DFT results

## Hf2Zn3In in Fmmm, neutral Hf-on-In antisite, 36-atom cell
r2SCAN+rVV10+SOC results
near-Fermi-level density of states (DOS, window half-width ≈ 0.4 eV): 0.475 states/eV per atom

## Hf-Cu-Al compound HfCu2Al in P63/mmc, Sn-for-Al substitution (SnAl), substitution level 1/8
r2SCAN results
lattice parameter a: 4.190 Å
length of lattice vector c: 7.970 Å
mean dopant–neighbour distance over the 6 closest atoms: 2.613 Å
change in cell volume per atom: 1.271 %

## BaSrIrO4 (barium strontium iridium oxide) in Cmcm
SevenNet-l3i5 (machine-learned potential) results
elastic-constant Debye temperature TD: 344.8 K

## chalcopyrite CuBS2, As-for-Cu substitution (AsCu), 6.25% As doping
PBEsol results
lattice parameter a: 4.993 Å
length of lattice vector c: 8.954 Å
mean dopant–neighbour distance over the 4 closest atoms: 2.435 Å
change in cell volume per atom: 1.406 %